We ran SOGGA on PoO<sub>2</sub> (No. 225) (under biaxial strain of +3% in the (001) plane, other dimensions fixed) and found that its lowest optical phonon at the zone centre (negative if imaginary) is 45.40 cm⁻¹.